Calculated properties

Task: estimate the r²SCAN+rVV10 result for ZnNbF6 (P21/c).
Answer: calculated band gap 2.95 eV

In the lab, WS2 (P63/mmc) shows a band gap of 1.4 eV (2H, bulk, indirect).
Task: estimate the hybrid DFT (HSE06) result for 2H-WS2 (P63/mmc).
Answer: calculated band gap 1.57 eV

Task: estimate the DFT (r2SCAN) result for Ca3LaGaSb4 (P-43n) (remark: without spin-orbit coupling).
Answer: calculated band gap 0.18 eV

Task: estimate the DFT (r2SCAN) result for NbYF6 (Pm).
Answer: calculated band gap 0.37 eV

Q: What does DFT (r2SCAN) give for Gd2Sr2O5 (C2/m)?
A: The calculated band gap is 4.06 eV.

Q: What does HSE06+D3 give for BiSbS3 (Pnma)?
A: The calculated band gap is 1.61 eV.

Task: estimate the hybrid DFT (HSE06) result for GeSi2H (P-1).
Answer: calculated band gap 1.71 eV

Task: estimate the hybrid DFT (HSE06) result for Cr4Tc2NiAl2B6 (Cmmm).
Answer: calculated band gap 0.00 eV

Q: What does r²SCANh give for HfBaSe3 (Pnma)?
A: The calculated band gap is 1.73 eV.

Q: What does HSEsol give for YbSr2Si3O9 (C2/c)?
A: The calculated band gap is 1.87 eV.

Q: What does hybrid DFT (HSE06) give for CuAg2AsO4 (P1)?
A: The calculated band gap is 1.07 eV.

Q: What does r²SCAN+rVV10 give for PbSr3Se4 (I4/mmm)?
A: The calculated band gap is 1.93 eV.